First-principles data

crystal & symmetry & case & theory & result \\
\hline
BaSiTe3 & P-1 & (001) surface, 7.9 Å film & vdW-DF2 & EA 4.12 eV \\
MgSnGe2O6 & R3, rhombohedral & - & rVV10 & hole effective mass (harmonic mean over directions) 0.637 mₑ; Hill shear modulus 41.84 GPa; Young's modulus E in the Hill approximation 103.1 GPa; elastic stiffness c11 233.7 GPa; elastic stiffness c12 77.62 GPa; elastic stiffness c13 14.96 GPa \\